According to HSEsol, ZrGe2N4 (R3m) has a calculated smallest direct gap of 2.024 eV.
At the DFT-HSE06 level, intermetallic TiNbMoCu (F-43m) (+0.5% biaxial strain in the (001) plane) shows a calculated VBM–CBM gap of 0.00 eV.
According to SevenNet-0+D3(BJ) (machine-learned potential), Cs3Rb2LiSb2 (R-3m) (remark: without LO-TO splitting) has a maximum zone-center phonon frequency (no LO-TO splitting) of 257 cm^-1.
At the DFT-r2SCAN level, tantalum diarsenide (TaAs2) (P6222) (at 10 GPa) shows a mean atomic volume of 15.8 Å^3/atom.
At the rev-vdW-DF2 level, ordered InZr0.5Ti0.5 (P4mm) shows a mean atomic volume of 21.6 Å^3/atom.
According to r²SCANh, Fr2CsBiH2F4 (I4/mmm) has a mean atomic volume of 25.8 Å^3/atom.
According to DFT-PBEsol, sodium selenoantimonate (Na3SbSe4) (I-42m) has a static relative permittivity of 6.9.
According to rev-vdW-DF2, intermetallic PtIr2Cu3 (P-6m2) (+1.5% biaxial strain in the (0001) plane) has an electronic density of states near the Fermi level (within about 0.2 eV) of 1.189 states/eV per atom, a strain-induced change in total energy of 8.624 meV per atom and a mean in-plane stress σ∥ (positive = tensile) of 6.394 GPa.
According to PET-OMat-S (machine-learned potential), C1 N4 Sn2 (Aea2) has a mean atomic volume of 19.7 Å^3/atom.
At the optB88-vdW level, Cd1 N2 Si1 (I-42d) shows a calculated smallest direct gap of 2.355 eV.
According to optB86b-vdW, intermetallic VNi5 (C2/m) (+1% uniaxial strain along [001]) has a calculated VBM–CBM gap of 0.00 eV.
At the r²SCAN-L level, intermetallic Fe2NiPb (F-43m) shows a net spin moment of 1.37 μB per atom.
At the GFN1-xTB (tight binding) level, Ge1 Si4 Sn1 (I-4m2) (+1.2% shear strain between [110] and [001]) shows a strain-induced change in total energy of 0.398 meV per atom and a shear stress τ of 0.457 GPa.
According to DFT-PBEsol, KZrF5 (potassium zirconium fluoride) (Immm) (remark: without LO-TO splitting) has a maximum zone-center phonon frequency (no LO-TO splitting) of 591 cm^-1.
At the DFT-HSE06 level, ordered Ba0.25Sr0.75ClF (I4mm) shows a heat of formation of -3.29 eV/atom.
According to DFT-HSE06, ordered In0.25Ga0.75P0.75Sb0.25 (R3m) has a calculated VBM–CBM gap of 0.00 eV.
According to DFT-PBEsol, BaMgPH (P63mc) (remark: without LO-TO splitting) has a maximum zone-center phonon frequency (no LO-TO splitting) of 1141 cm^-1.
At the DFT-r2SCAN level, intermetallic ScTiAl6 (Fm-3m) shows a theoretical density of 3.260 g/cc, a ⟨dNN⟩ of 2.841 angstrom, a length of lattice vector a of 8.036 angstrom, a mean Ti–neighbor distance (12 nearest neighbors) of 2.841 angstrom and a mean Sc–neighbor distance (12 nearest neighbors) of 2.841 angstrom.
At the DFT-r2SCAN level, intermetallic SrCaPtAg (C2) shows a calculated VBM–CBM gap of 0.00 eV.
At the DFT (LDA) level, B1 Te1 (Fmm2) (on the lattice of BSe) shows an electronic density of states near the Fermi level (within about 0.2 eV) of 0.108 states/eV per atom.
According to PBE0, Ba1 Ca2 O6 Se1 (R-3) has a mean atomic volume of 14.1 Å^3/atom.
At the DFT-r2SCAN level, Mg1 Na2 S1 Se3 Sn1 (Cm) (remark: doubtful) shows a hole effective mass mh* harmonically averaged over directions of 1.150 m₀.
According to GFN1-xTB (tight binding), Al2 As1 In1 P2 (I-4m2) has a mean atomic volume of 22.9 Å^3/atom.
At the DFT-PBEsol level, Cd1 Pb1 S3 Se1 Sn2 (Pm) shows a mean atomic volume of 24.2 Å^3/atom.